Calculated properties

Formula; Case; Method; Remark; Result
a free-standing (101) film of 8 cation layers cut from polar orthorhombic (Pca21) HfO2; polar axis c, with 3 H2O taken up on each face and 1 × (H⁺ taken off on the positive face and H⁺ added on the negative face) per 36 Å² cell; r²SCAN on r²SCAN+rVV10 geometries; not checked against measurements; "E_surf (mean of both faces, relative to the crystal and free H2O at 0 K) -0.2 J/m²; energy with respect to the bulk monoclinic (P21/c) phase and isolated H2O at 0 K 18.8 meV per cation; parent bulk phase energy with the monoclinic (P21/c) bulk set to zero 61.7 meV per cation; change in total energy per cell when the adsorbate-free film takes up H2O (negative if stabilizing) -10.218 eV"
a free-standing (100) film of 6 cation layers cut from monoclinic (P21/c) Hf0.5Zr0.5O2; Hf and Zr in alternate planes, with 1 HF taken up on each face per 27 Å² cell; HSE06 on r²SCAN+rVV10 geometries; not checked against measurements; "E_surf (mean of both faces, relative to the crystal and free HF at 0 K) 0.4 J/m²; energy with respect to the bulk monoclinic (P21/c) phase and isolated HF at 0 K 122.7 meV per cation; reaction energy per HF taken up by the bare film (negative if exothermic) -2.200 eV"
slab model of the monoclinic ZrO2 (010) surface (P21/c, free-standing, 7 cation layers); clean surface; r²SCAN on r²SCAN+rVV10 geometries; not checked against measurements; "E_surf (mean of both faces) 1.4 J/m²; energy above the bulk monoclinic (P21/c) polymorph 339.1 meV per cation; magnitude of the vacuum-level step across the film 0.00 eV"